r²SCAN molecular dynamics gives one impact of a neutral 25 eV H atom on monolayer of WSe2 (incident along the normal, aimed at a point 0.1 Å from the highest W atom, on a line that passes 1.84 Å from Se at the top and 1.87 Å from Se at the top, slab at 0 K, depths below the host's highest atom, negative above it) (remark: one trajectory, not a mean) an E_kin of the slab at 5.4 fs of 0.12 eV, an E_kin of the slab at 6.5 fs of 0.50 eV, an E_kin of the slab at 7.4 fs of 0.54 eV, an E_kin of the slab at 8.3 fs of 0.55 eV, an E_kin of the slab at 10.2 fs of 0.54 eV and an E_kin of the slab at 11.1 fs of 0.53 eV.
r²SCAN molecular dynamics gives one impact of a neutral 25 eV Ar atom on (101)-oriented α-cristobalite SiO2 with surface chlorine at an areal density of 4.9 × 10¹⁴ cm⁻² (incident along the surface normal, aim point 0.1 Å from the topmost Si, trajectory 0.79 Å from Cl (1.9 Å above the top) and 0.10 Å from a top Si, T = 0 K, depth measured down from the topmost host atom (negative above)) (remark: one trajectory, not a mean) an E_kin of the slab at 1.2 fs of 0.00 eV, an E_kin of the slab at 7.1 fs of 0.00 eV, an E_kin of the slab at 13 fs of 0.01 eV, an E_kin of the slab at 19 fs of 0.56 eV, an E_kin of the slab at 24.3 fs of 4.39 eV and an E_kin of the slab at 29 fs of 10.44 eV.
r²SCAN molecular dynamics gives one impact of a neutral 50 eV Ar atom on surface-chlorinated monoclinic HfO2(-111), Cl coverage 2.3 terminal + 6.9 bridging per nm² (0° off-normal, 0 K slab, initial line of flight 0.48 Å from Cl (1.1 Å above z = 0) and 1.72 Å from Hf (0.6 Å below), depth z positive into the slab from the outermost host atom) (remark: one trajectory, not a mean) an E_kin of the slab at 39.7 fs of 31.62 eV, an E_kin of the slab at 92.7 fs of 16.53 eV, an E_kin of the slab at 131.1 fs of 15.10 eV, an E_kin of the slab at 165.2 fs of 17.87 eV, an E_kin of the slab at 201.2 fs of 15.54 eV and an E_kin of the slab at 241.3 fs of 15.95 eV.
r²SCAN molecular dynamics gives one impact of a neutral 25 eV Ne atom on restructured bare β-Si3N4(0001) surface (perpendicular incidence, aimed at a spot 0.1 Å from the uppermost Si, trajectory missing an Si 0.6 Å below the top by 0.10 Å and an N at the top by 1.66 Å, substrate temperature 0 K, depths below the highest host atom, negative above it) (remark: one trajectory, not a mean) an E_kin of the slab at 35.7 fs of 8.62 eV, an E_kin of the slab at 45.1 fs of 5.75 eV, an E_kin of the slab at 54.4 fs of 5.03 eV, an E_kin of the slab at 94.8 fs of 7.74 eV and an E_kin of the slab at 176.5 fs of 4.90 eV.
r²SCAN molecular dynamics gives one impact of a neutral 25 eV Ne atom on bare W(110) surface (normally incident, aimed 0.87 Å from a top-layer W atom and 0.84 Å from one 2.1 Å deep, substrate temperature 0 K, depths relative to the highest substrate atom, negative above it) (remark: one trajectory, not a mean) an E_kin of the slab at 107.9 fs of 1.81 eV and an E_kin of the slab at 233.9 fs of 2.40 eV.
r²SCAN molecular dynamics gives one impact of a neutral 25 eV Ar atom on O/Mo(110) (2×1), θ = 0.5 ML, threefold-hollow adsorption (θi = 0°, aim point 0.1 Å off the centre of the largest gap between the top atoms, impact parameters 1.57 Å to Mo (0.1 Å below the top) and 1.60 Å to Mo (0.1 Å below the top), T = 0 K, depth zero at the host's topmost atom and positive inward) (remark: one trajectory, not a mean) an E_kin of the slab at 35.7 fs of 3.69 eV, an E_kin of the slab at 68 fs of 9.89 eV, an E_kin of the slab at 119 fs of 5.08 eV, an E_kin of the slab at 137 fs of 4.93 eV, an E_kin of the slab at 155 fs of 6.44 eV and an E_kin of the slab at 191 fs of 11.39 eV.
r²SCAN molecular dynamics predicts that one impact of a neutral 35 eV Ar atom on pristine TiN(100) (normal incidence, aimed 0.1 Å from the highest Ti atom, along a line passing 0.10 Å from Ti 0.2 Å below the top and 0.10 Å from N 2.2 Å below the top, slab at 0 K, depths measured down from the host's highest atom, negative above it) (remark: one trajectory, not a mean) has an E_kin of the slab at 37.7 fs of 16.61 eV, an E_kin of the slab at 55.4 fs of 12.74 eV, an E_kin of the slab at 71.8 fs of 9.44 eV, an E_kin of the slab at 88.1 fs of 10.94 eV, an E_kin of the slab at 104.8 fs of 13.06 eV and an E_kin of the slab at 119.7 fs of 16.54 eV.
r²SCAN molecular dynamics gives one impact of a neutral 25 eV Ar atom on bare Cu(100) surface (at normal incidence, aiming point 0.1 Å from the highest Cu atom, line of incidence 0.10 Å from surface Cu and 1.69 Å from Cu at a depth of 1.8 Å, substrate at 0 K, depths relative to the highest substrate atom, positive into the substrate) (remark: one trajectory, not a mean) an E_kin of the slab at 45.6 fs of 14.91 eV, an E_kin of the slab at 63.2 fs of 12.37 eV, an E_kin of the slab at 79.6 fs of 11.54 eV, an E_kin of the slab at 95.6 fs of 10.14 eV, an E_kin of the slab at 136.8 fs of 5.67 eV and an E_kin of the slab at 513.5 fs of 3.05 eV.
r²SCAN molecular dynamics gives one impact of a neutral 25 eV F atom on bare Si(100), with buckled dimers (p(2×2)) (incident along the normal, aimed at a point 0.1 Å from the highest Si atom, on a line that passes 0.10 Å from Si at the top and 1.82 Å from Si 1.4 Å below the top, slab at 0 K, depths below the host's highest atom, negative above it) (remark: the pseudopotentials make the closest collision's repulsion too low; one trajectory, not a mean) an E_kin of the slab at 0.6 fs of 0.00 eV, an E_kin of the slab at 4.4 fs of 0.00 eV, an E_kin of the slab at 8.2 fs of 0.02 eV, an E_kin of the slab at 11.8 fs of 0.04 eV, an E_kin of the slab at 15.6 fs of 9.74 eV and an E_kin of the slab at 21.2 fs of 26.45 eV.